Sr(VO)2(PO4)2 (Fdd2) / r2SCAN+U shifted to the HSE06 gap / long-wavelength limit of the optical refractive index n∞ 1.88 / electronic dielectric constant 3.54 / real refractive index (589 nm) 1.92 / long-wavelength Δn 0.158 / double refraction for 589 nm light 0.175 / Abbe number (νd) 30
Bi4Ti3O12 (Cc) / r2SCAN shifted to the HSE06 gap / long-wavelength limit of the optical refractive index n∞ 2.38 / electronic dielectric constant 5.68 / real refractive index (589 nm) 2.47 / long-wavelength Δn 0.051 / double refraction for 589 nm light 0.061 / Abbe number (νd) 22 [experimental value: Bi4Ti3O12 (phase not stated): refractive index = 2.59 (single crystal)]
AgS2Cl (C2/m) / r2SCAN+rVV10 shifted to the HSE06 gap / long-wavelength limit of the optical refractive index n∞ 3.36 / electronic dielectric constant 11.3 / real refractive index (589 nm) 3.56 / long-wavelength Δn 0.677 / double refraction for 589 nm light 0.603 / E_onset (direct absorption, α = 1/μm) 1.10 eV
KCuTeBr6 (C2) / r2SCAN+rVV10 shifted to the HSE06 gap / long-wavelength limit of the optical refractive index n∞ 2.27 / electronic dielectric constant 5.16 / real refractive index (589 nm) 2.69 / long-wavelength Δn 0.187 / double refraction for 589 nm light 0.566 / E_onset (direct absorption, α = 1/μm) 2.27 eV